1. SnS-type GeSe monolayer, +2% zigzag strain, transverse lattice parameter fixed, optimized from a polar starting geometry: DFT-PBEsol (remark: not checked against measurements) lattice period along the armchair axis 4.071 angstrom, zigzag-direction cell parameter 4.022 angstrom, distance between the top and bottom atomic planes 2.62 angstrom, armchair component of the polar cation displacement 0.260 angstrom, in-plane 2D polarization 277 pC/m, Z_eff per metal atom over its polar displacement 5.4 e
2. single layer of SnS-type SnS, -2% zigzag strain, transverse lattice parameter fixed, optimized from a polar starting geometry: DFT (LDA) (remark: not checked against measurements) lattice period along the armchair axis 4.028 angstrom, zigzag-direction cell parameter 3.921 angstrom, distance between the top and bottom atomic planes 2.98 angstrom, armchair component of the polar cation displacement 0.123 angstrom, in-plane 2D polarization 124 pC/m, Z_eff per metal atom over its polar displacement 5.0 e